{"compound": "lone W adatom on an Pd-doped W(110) surface (1/4 of top-layer sites substituted)", "method": "transition-state theory on RPBE with r²SCAN+rVV10's prefactor", "remark": "not checked against measurements; the added element's arrangement is assumed; the prefactor is assumed, and may be tenfold off", "adatom-surface atom exchange rate per path at 25 °C [s⁻¹]": 0.012, "adatom-surface atom exchange rate per path at 100 °C [s⁻¹]": 8.6, "adatom-surface atom exchange rate per path at 250 °C [s⁻¹]": 15000, "adatom-surface atom exchange rate per path at 400 °C [s⁻¹]": 970000}